DFT results

ordered Ta0.5Nb0.5W (space group P2/m) / GGA-PBEsol / formation energy: -0.06 eV atom⁻¹
PtIr3Ge2Si2 (space group Amm2) / GGA-PBEsol (remark: doubtful: it includes the strain energy of another functional's geometry) / formation energy: -0.37 eV atom⁻¹
TiTaW2Co12 (space group Amm2) / EAM (force field) / bulk modulus B0: 189 GPa
Sr3P4 (space group Fdd2) / HSE06@PBE / calculated band gap: 1.50 eV
FeNi2B3 (space group C2/m) / MACE-MPA-0 (machine-learned potential) / cell volume per atom: 7.9 Å3/atom
ScPtSb (space group F-43m), on the lattice of ScNiSb / r²SCAN / bulk modulus B0: 219 GPa
SiGe (space group P63/mmc) / GGA-PBEsol / elastic stiffness coefficient c33: 143.4 GPa / elastic stiffness coefficient c44: 42.11 GPa / ν_VRH: 0.338 / longitudinal wave speed cL in a polycrystal: 5.088 km s⁻¹ / isotropic aggregate VS: 2.519 km s⁻¹ / Debye temperature (elastic): 323.8 K
InSe, atomically thin sheet, +1% uniaxial strain along a shortest lattice vector / LDA (VWN) / direction-averaged hole mass mh (harmonic mean): 0.661 m₀
defect chalcopyrite CdAl2Te4 (space group I-4) / HSE / calculated band gap: 2.40 eV
AlB3As4 (space group Imm2), at 3 GPa / rev-vdW-DF2 (remark: doubtful: the average over energy may be far from the value at the Fermi level itself, and can even change the other way) / density of states within about 0.4 eV of the Fermi energy: 0.159 states/eV per atom
Li6BiAs (space group P4/mmm) / GGA-PBEsol / lowest zone-center optical phonon frequency (negative if imaginary): 38.46 cm^-1
Sc2GaAlO6 (space group Cm) / GW (G0W0 from PBE) / calculated lowest direct band-gap energy E_dir: 5.393 eV